Simulation summary

r2SCAN+rVV10 run on KFeO2 [I-42d], Mn substituting for Fe, 1 in 8 finished: net spin magnetisation per cell = 1 μ_B, highest spin magnetic moment among all atomic sites = 3.662 μ_B
PBEsol run on KPO2H2 [C2/c], Si-for-P substitution, on 1 of 4 sublattice sites finished: net spin magnetisation per cell = 1 μ_B, highest spin magnetic moment among all atomic sites = 0.185 μ_B
r2SCAN+rVV10 run on langasite-type Ba3Ga3Si2NbO14, Al-for-Si substitution, on 1 of 4 sublattice sites finished: net spin magnetisation per cell = 1 μ_B, highest spin magnetic moment among all atomic sites = 0.358 μ_B
LDA run on SiSSe [C2/m], Bi-for-Si substitution, on 1 of 12 sublattice sites finished: net spin magnetisation per cell = 0.938 μ_B, highest spin magnetic moment among all atomic sites = 0.269 μ_B
PBEsol run on tetragonal AgInSe2, vanadium-for-In substitution, on 1 of 8 sublattice sites finished: net spin magnetisation per cell = 1.926 μ_B, highest spin magnetic moment among all atomic sites = 1.682 μ_B
r²SCAN run on BaHf2O5 [C2/m], As-for-O substitution (site 3 of 8), on 1 of 30 sublattice sites finished: net spin magnetisation per cell = 1 μ_B, highest spin magnetic moment among all atomic sites = 0.411 μ_B
N12 run on HP2-SiS2, Rh-for-Si substitution (site 3 of 3), on 1 of 12 sublattice sites finished: net spin magnetisation per cell = 1.001 μ_B, highest spin magnetic moment among all atomic sites = 0.421 μ_B
r²SCAN run on Ga8Se5S3 [P3m1], Si-for-Ga substitution (site 3 of 8), 12.5% Si-doped (remark: doubtful) finished: net spin magnetisation per cell = 0.469 μ_B, highest spin magnetic moment among all atomic sites = 0.053 μ_B
r²SCAN run on α-SrGeP2O8, neutral P vacancy defect, 48-atom simulation cell finished: net spin magnetisation per cell = 1 μ_B, highest spin magnetic moment among all atomic sites = 0.636 μ_B
TM run on MgCd2HgS4 [P3m1], neutral Mg vacancy defect, 32-atom simulation cell (remark: doubtful: the moment doesn't fit the electron count, so bands are partly filled on this k-mesh) finished: net spin magnetisation per cell = 1.56 μ_B, highest spin magnetic moment among all atomic sites = 0.270 μ_B
r²SCAN run on scheelite-type BaWO4 [I41/a], Ce-for-W substitution, on 1 of 4 sublattice sites finished: net spin magnetisation per cell = 2 μ_B, highest spin magnetic moment among all atomic sites = 0.435 μ_B
LDA run on chalcopyrite ZnSiAs2 [I-42d], Hf substituting for Zn, 25% Hf finished: net spin magnetisation per cell = 0.000 μ_B, highest spin magnetic moment among all atomic sites = 0.000 μ_B
PBEsol run on B20 FeSi, vanadium-for-Fe substitution, on 1 of 16 sublattice sites finished: net spin magnetisation per cell = 2.998 μ_B, highest spin magnetic moment among all atomic sites = 0.425 μ_B
LDA run on Sr3Sn2O7 [Cmcm], In-for-Sr substitution (5-fold site), on 1 of 6 sublattice sites (remark: doubtful) finished: net spin magnetisation per cell = 0.003 μ_B, highest spin magnetic moment among all atomic sites = 0.001 μ_B
LDA run on KAgF4 [I4/mcm], O-for-F substitution, 12.5% O-doped finished: net spin magnetisation per cell = 1 μ_B, highest spin magnetic moment among all atomic sites = 0.755 μ_B
r2SCAN+D3(BJ)-ATM run on In2Ga3PAs4 [Cm], neutral As vacancy (next to 2 Ga and 2 In), 30-atom cell finished: net spin magnetisation per cell = 1 μ_B, highest spin magnetic moment among all atomic sites = 0.190 μ_B
PBEsol+U run on rhombohedral BiAlO3 [R3c], Fe substituting for Al, 1 in 8 finished: net spin magnetisation per cell = 5 μ_B, highest spin magnetic moment among all atomic sites = 4.132 μ_B
PBEsol run on Mn2CoAl [F-43m], Ru-for-Co substitution, on 1 of 8 sublattice sites (remark: doubtful) finished: net spin magnetisation per cell = 15.09 μ_B, highest spin magnetic moment among all atomic sites = 2.490 μ_B
PBEsol run on Na2CdSnO4 [P2/m], neutral Na-on-Sn antisite defect, 32-atom simulation cell finished: net spin magnetisation per cell = 3 μ_B, highest spin magnetic moment among all atomic sites = 0.407 μ_B
HSE12s run on ZnMnAsO [P4mm], neutral interstitial As, 32-atom simulation cell finished: net spin magnetisation per cell = 2.349 μ_B, highest spin magnetic moment among all atomic sites = 4.312 μ_B
DD-PBE0 run on BaSrGa4O8 [Imm2], neutral Ga vacancy defect, 28-atom simulation cell finished: net spin magnetisation per cell = 3 μ_B
PBEsol run on beta-Gd2Mo3O12 [P-421m], Ta-for-Mo substitution (site 1 of 2), on 1 of 6 sublattice sites finished: net spin magnetisation per cell = 27 μ_B, highest spin magnetic moment among all atomic sites = 6.839 μ_B
r²SCAN run on Sc3CoPd2 [P4/mmm], Fe substituting for Co, 1 in 4 (remark: doubtful) finished: net spin magnetisation per cell = 3.291 μ_B, highest spin magnetic moment among all atomic sites = 1.690 μ_B
SCAN+rVV10 run on Cd3Hg3S4Se2 [P3m1], As-for-Se substitution (next to 4 Cd), on 1 of 6 sublattice sites (remark: doubtful: the moment doesn't fit the electron count, so bands are partly filled on this k-mesh) finished: net spin magnetisation per cell = 0.579 μ_B, highest spin magnetic moment among all atomic sites = 0.193 μ_B
DD-RSH-CAM run on Bi4Sb2Se3Te6 [P3m1], neutral Bi vacancy defect (site 1 of 4), 45-atom simulation cell (remark: doubtful) finished: net spin magnetisation per cell = 0.500 μ_B, highest spin magnetic moment among all atomic sites = 0.230 μ_B
MGGAC run on Na2YTlBr6 [R3], Pb-for-Tl substitution, on 1 of 4 sublattice sites finished: net spin magnetisation per cell = 0.997 μ_B, highest spin magnetic moment among all atomic sites = 0.379 μ_B
PBEsol run on Cs6Na3Ir3O2Cl16 [P1], mid pair finished: net spin magnetisation per cell = 2 μ_B, highest spin magnetic moment among all atomic sites = 0.421 μ_B, E(pair) − E(isolated defects) = -0.040 eV
r2SCAN+D3(BJ) run on LiYB4H16 [P-42m], neutral F interstitial, 44-atom simulation cell finished: net spin magnetisation per cell = 0.999 μ_B, highest spin magnetic moment among all atomic sites = 0.052 μ_B
PBEsol run on K4MnCl6 [Im-3m], neutral Mn vacancy defect, 44-atom simulation cell finished: net spin magnetisation per cell = 13 μ_B, highest spin magnetic moment among all atomic sites = 4.125 μ_B
mTASK run on In2Ga3N5 [Imm2], Cd substituting for Ga (site 2 of 2), 1 in 9 (remark: doubtful: the moment doesn't fit the electron count, so bands are partly filled on this k-mesh) finished: net spin magnetisation per cell = 0.834 μ_B, highest spin magnetic moment among all atomic sites = 0.155 μ_B
HSE12s run on CrTi2ZrN4 [P4/mmm], neutral Zr vacancy defect, 32-atom simulation cell (remark: doubtful) finished: net spin magnetisation per cell = 11.33 μ_B
TASK run on Li2TeI6, Sb-for-Te substitution in a sheet, on 1 of 7 sublattice sites finished: net spin magnetisation per cell = 1 μ_B, highest spin magnetic moment among all atomic sites = 0.146 μ_B